First-principles data

At the r2SCAN level, In₂HfF₆ (P3̄m1, No. 164) shows a number of 5s electrons per indium atom in filled states of 1.5, an occupied In 5s band centre relative to the VBM of -3.12 eV, a number of 5p electrons per indium atom in filled states of 0.7, an occupied In 5p band centre relative to the VBM of -4.06 eV, a number of 5d electrons per hafnium atom in filled states of 1.4 and an occupied Hf 5d band centre relative to the VBM of -6.95 eV.

At the GW (G0W0 from r2SCAN) level, BaZn₃ScGaO₇ (P6₃mc, No. 186) shows a calculated smallest direct gap of 4.73 eV, a quasiparticle weight at the valence band maximum of 0.77, a spectral weight of the quasiparticle peak at the CBM of 0.83, a calculated SOC-corrected band gap of 4.73 eV and a calculated SOC-corrected minimum direct gap of 4.73 eV.

At the r2SCAN+rVV10 level, recoil-free γ-ray resonance absorption by tin-119 in PtSn₅Se₄ (I4/mmm, No. 139) shows an average Mössbauer isomer shift (IS) referenced to CaSnO₃ or SnO₂ of 3.17 mm/s.

According to r2SCAN, ZrMoAl₆ (P4/mmm, No. 123) has a mean Bader atomic volume of zirconium of 16.1 Å³, a mean Bader atomic volume of molybdenum of 26.1 Å³ and a mean Bader atomic volume of aluminum of 14.3 Å³.